Simulation summary

r2SCAN gives the Al_{Zr}–Ga_{Zr} center in monoclinic ZrO2 (P2_1/c) (lowest-energy configuration for each charge state) (remark: its two charges lie on unlike sites or axes; not checked against measurements) a transition level above valence band (0/-2) of 0.85 eV, a pressure coefficient of the transition level's height above the valence band (0/-2) of 5 meV/GPa and a pressure coefficient of the transition level's depth below the conduction band (0/-2) of -4 meV/GPa. G0W0@r2SCAN + r2SCAN relaxation energies predicts that the P_{Al} defect in InAl3As4 (P-43m) (atomically ordered alloy) (remark: not converged with the cell's size; not checked against measurements) has a transition level above valence band (+2/+1) of 0.88 eV, a transition level above valence band (+1/0) of 1.20 eV and a transition level above valence band (0/-1) of 1.90 eV. DD-r2SCAN gives the N_{C}–N_{i} center in 4H-SiC (at a cubic (k) C lattice site, total spin moment 0 μB in the +2 charge state and 1 μB in the +1 charge state) (remark: the pair isn't bound at some charges) a transition level above valence band (+2/+1) of 0.48 eV and a transition level below conduction band (+2/+1) of 3.02 eV. DD-r2SCAN gives the Hg_{Sn} defect in rutile SnO2 (P4_2/mnm) (lowest-energy configuration for each charge state) (remark: not checked against measurements) a transition level above valence band (+1/0) of 1.04 eV, a pressure coefficient of the transition level's height above the valence band (+1/0) of 21 meV/GPa and a pressure coefficient of the transition level's depth below the conduction band (+1/0) of 32 meV/GPa. HSE06 + a hydrogenic model with r2SCAN's band mass gives the Na_{Cd} defect in zinc-blende CdTe (F-43m) (remark: spin-orbit coupling matters here, and is left out; not checked against measurements) a transition level above valence band (0/-1) of 0.07 eV and a transition level below conduction band (0/-1) of 1.50 eV. Measurements on CdTe (F-43m) find a defect level above the valence band of 58.8 meV (for Na, acceptor) and a defect level above the valence band of 58.8 meV (for Na, acceptor, substitutional, photoluminescence). HSE06 gives a Zn dopant on a B site in zinc-blende boron nitride (N↑ − N↓ equivalent to 1 μB at q = 0 and 0 μB at q = -1) a transition level above valence band (0/-1) of 0.86 eV and a transition level below conduction band (0/-1) of 4.93 eV. HSE06 predicts that the Mg_{Hf}–Sn_{Hf} center in baddeleyite-type HfO2 (lowest-energy configuration for each charge state) (remark: the pair may not be bound; its two charges lie on unlike sites or axes; not checked against measurements) has a transition level above valence band (-2/-4) of 4.80 eV, a pressure coefficient of the transition level's height above the valence band (-2/-4) of 50 meV/GPa and a pressure coefficient of the transition level's depth below the conduction band (-2/-4) of -49 meV/GPa. HSE06 predicts that Pt on Si's site next to interstitial Li in diamond cubic Si (Fd-3m) (net spin 0 μB at charge +1 and 1 μB at charge 0) (remark: the spin is unsure) has a transition level above valence band (+1/0) of 0.50 eV and a transition level below conduction band (+1/0) of 0.64 eV. HSE06 gives the Al_{Ge}–In_{Ge} center in diamond-cubic Ge (M_tot = 0 μ_B at q = 0, M_tot = 1 μ_B at q = -1) (remark: the pair isn't bound at some charges) a transition level above valence band (0/-1) of 0.13 eV and a transition level below conduction band (0/-1) of 0.66 eV. DD-RSH-CAM gives the Pt_{i} defect in cubic La2O3 (remark: a lower state may be missing; spin-orbit coupling matters here, and is left out; less sure for a partly filled d or f shell; r2SCAN misplaces the host's 4f levels; the host's gap may be too wide; this method missed its lab check) a transition level above valence band (+4/+2) of 2.34 eV, a transition level below conduction band (+4/+2) of 3.88 eV, a transition level above valence band (+2/0) of 3.08 eV and a transition level below conduction band (+2/0) of 3.13 eV. HSE06 predicts that the Sn_{Mg} defect in rock-salt MgO (M_tot = 0 μ_B at q = +2, M_tot = 1 μ_B at q = +1) (remark: one charge is never the lowest (negative U)) has a transition level above valence band (+2/+1) of 4.64 eV and a transition level below conduction band (+2/+1) of 1.90 eV. HISS predicts that the Au_{Hf} defect in HfZrO4 (Pc) (M_tot = 0 μ_B at q = +1, M_tot = 1 μ_B at q = 0) (remark: this method missed its lab check) has a transition level above valence band (+1/0) of 1.77 eV and a transition level below conduction band (+1/0) of 4.73 eV. dielectric-dependent range-separated hybrid r2SCAN predicts that substitutional C at the S site in a freestanding 2H-WS2 monolayer under a compressive biaxial strain of 2% (remark: such values missed their lab check) has a transition level above valence band (0/-1) of 1.56 eV, a transition level below conduction band (0/-1) of 1.56 eV, a transition level relative to the vacuum level (0/-1) of -4.80 eV, a transition level above valence band (-1/-2) of 3.19 eV, a transition level below conduction band (-1/-2) of -0.06 eV and a transition level relative to the vacuum level (-1/-2) of -3.17 eV. r2SCAN gives the S_{N}–Si_{Al} center in w-AlN (lowest-energy configuration for each charge state) (remark: the pair may not be bound; not checked against measurements) a transition level above valence band (+2/+1) of 3.52 eV, a pressure coefficient of the transition level's height above the valence band (+2/+1) of 7 meV/GPa and a pressure coefficient of the transition level's depth below the conduction band (+2/+1) of 35 meV/GPa. DD-RSH-CAM predicts that Mo on In's site in InAl3P4 (P-43m) (an ordered alloy) (remark: less sure for a partly filled d or f shell) has a transition level above valence band (+1/0) of 1.41 eV, a transition level below conduction band (+1/0) of 1.14 eV, a transition level above valence band (0/-1) of 1.97 eV and a transition level below conduction band (0/-1) of 0.58 eV. dielectric-dependent range-separated hybrid r2SCAN predicts that Zr on Se's site in free-standing monolayer 2H-WSe2 (remark: a charge is only barely stable; such values missed their lab check) has a transition level above valence band (0/-1) of 2.57 eV, a transition level below conduction band (0/-1) of 0.01 eV and a transition level relative to the vacuum level (0/-1) of -3.20 eV. DD-r2SCAN gives the V_{O}–V_{O} center in α-quartz SiO2 (overall spin moment 1 μB when the defect charge is +1, 0 μB when it is 0, metastable arrangement when it is +1) (remark: one charge is never the lowest (negative U)) a transition level above valence band (+1/0) of 3.33 eV and a transition level below conduction band (+1/0) of 7.26 eV. r2SCAN+rVV10 on r2SCAN geometries gives one Ta interstitial in FSG (SiOF) with 7% F (averaged over the lowest-energy site in each cell) (remark: not checked against measurements; the glass is a bond-switching model) a transition level above valence band (+3/+2) of 1.40 eV, a transition level above valence band (+2/+1) of 1.77 eV and a transition level above valence band (+1/0) of 3.16 eV. DD-r2SCAN gives the Be_{C}–Si_{C} center in diamond (C) (lowest-energy configuration for each charge state) a transition level above valence band (0/-1) of 3.95 eV, a pressure coefficient of the transition level's height above the valence band (0/-1) of 17 meV/GPa and a pressure coefficient of the transition level's depth below the conduction band (0/-1) of -12 meV/GPa. PBEsol on r2SCAN geometries predicts that an extra La atom in amorphous CaMgSi2O6 (mean over cells' lowest sites) (remark: not checked against measurements; a learned potential made the glass) has a transition level above valence band (+3/+1) of 2.78 eV. DD-RSH-CAM gives the Er_{Sb} defect in stibnite Sb2S3 (4c site, 5-fold coordinated by sulfur, average site–S distance 2.70 Å) (remark: a lower state may be missing; the carriers may be the host's own; 4f levels left out) a transition level above valence band (+2/0) of 0.43 eV, a transition level below conduction band (+2/0) of 1.39 eV, a transition level above valence band (0/-2) of 1.46 eV and a transition level below conduction band (0/-2) of 0.35 eV. r2SCAN predicts that the Mo_{Al} defect in α-Al2O3 (R-3c) (M_tot = 1 μ_B at q = -2, M_tot = 0 μ_B at q = -3) (remark: one charge would lose its carrier to a band; this method missed its lab check) has a transition level above valence band (-2/-3) of 7.16 eV and a transition level below conduction band (-2/-3) of -0.01 eV. r2SCAN+rVV10 gives Al_Se defect in a free-standing InSe monolayer (remark: the same atoms are lower as another defect; such values missed their lab check) a transition level above valence band (+1/0) of 0.61 eV, a transition level below conduction band (+1/0) of 1.46 eV and a transition level relative to the vacuum level (+1/0) of -5.66 eV. DD-r2SCAN gives the N_{O} defect in cubic Sc2O3 (Ia-3) (M_tot = 2 μ_B at q = +3, M_tot = 1 μ_B at q = +2) (remark: one charge is never the lowest (negative U)) a transition level above valence band (+3/+2) of 1.67 eV and a transition level below conduction band (+3/+2) of 5.04 eV.